At the rev-vdW-DF2 level, monoclinic VBiSe4 in C2/m shows a mean density of states in a window of roughly ±0.2 eV centred on EF of 0.618 states/eV per atom, a spin polarization P close to the Fermi level of 43.09 % and a max. atomic spin moment ms of 0.722 μ_B.

According to DFT (PBEsol), MgNi5Al2 in I4/mmm has a mean density of states in a window of roughly ±0.2 eV centred on EF of 0.604 states/eV per atom.